rev-vdW-DF2 run on CHOH adsorbed on Ni/Si-terminated NiSi(111) finished: shortest bond from adsorbate C to surface Si = 1.92 Å, shortest bond from adsorbate O to surface Si = 1.98 Å, C-H bond length within the adsorbate = 1.10 Å, C-O bond length within the adsorbate = 1.54 Å, O-H bond length within the adsorbate = 0.98 Å